WC run on Zr4MoN5 [R-3m] finished: mean atomic volume = 12 A^3/atom
AM05 run on FeRh4CuGa2 [P4/mmm] finished: density of electronic states g(E) within roughly 0.2 eV on either side of the Fermi level = 0.484 states/eV per atom, spin polarization around the Fermi energy = -8.14 %, max. atomic spin moment ms = 3.252 Bohr magnetons
rVV10 run on C9H8ClNO3 [P-1] finished: electron band mass = 3.10 mₑ
r²SCAN+D3(BJ) run on N [C2/c], at 4 GPa finished: electron band mass = 1.35 mₑ
DFT-PBEsol run on CdSc2SnO6 [R3] finished: mean atomic volume = 12 A^3/atom
DFT (r2SCAN) run on La2Zn2Cu [C2/m] finished: mean atomic volume = 23 A^3/atom
WC run on Cs2FeBrF6 [I4/mmm], non-spin-polarized (remark: doubtful: it includes the strain energy of another functional's geometry) finished: relative energy vs. the run started from ferromagnetic order = 1379 meV per Fe atom
DFT (r2SCAN) run on MnFe2Si3 [Cmmm], same cell size and shape as MnFe2Ge3 finished: polycrystalline longitudinal sound velocity = 6.070 km s⁻¹, isotropic aggregate VS = 3.855 km s⁻¹, Debye temperature from elastic constants = 514.1 K
DFT (r2SCAN) run on BaCa4Te3Se2 [Cm], (010) plane strained biaxially by +1.2% finished: harmonic average of the effective mass of holes over crystal directions = 0.415 mₑ, E_strained − E_unstrained = 2.274 meV atom⁻¹, mean in-plane normal stress in the tension-positive convention = 0.933 GPa
DFT (r2SCAN) run on SrPtGa2Sn [I4mm], at 10 GPa finished: unit-cell edge length a = 4.316 Å, unit-cell edge length c = 10.87 Å, density ρ = 8.870 g cm⁻³, nearest-neighbor distance averaged over all atoms = 2.641 Å, avg. NN distance at the Sn site (5 neighbors) = 2.706 Å
OFR2 run on Hf2Co3Ni4 [C2/m] finished: net magnetic moment μ = 0.4 μB per atom
PET-OMat-S (machine-learned potential) run on As2Sb2Se3Te3 [Imm2] finished: mean atomic volume = 28 A^3/atom
DFT-PBEsol run on Hf3C2Sb [P63/mmc], +1.5% biaxial strain in the (0001) plane finished: mean atomic volume = 16 A^3/atom
WC run on PbOsF6 [R-3] finished: density of electronic states g(E) within roughly 0.2 eV on either side of the Fermi level = 0.878 states/eV per atom, spin polarization around the Fermi energy = -100 %, max. atomic spin moment ms = 1.440 Bohr magnetons
DFT (r2SCAN) run on PbZn4S3Se2 [I-4m2] finished: heat of formation = -0.8 eV atom⁻¹
HISS run on CrSnS2 [R-3m], moments aligned ↑↑↓ finished: density of electronic states g(E) within roughly 0.4 eV on either side of the Fermi level = 0.132 states/eV per atom, spin polarization around the Fermi energy = 5.82 %, max. atomic spin moment ms = 2.768 Bohr magnetons, energy relative to the ferromagnetically initialized state = -1.612 meV per Cr atom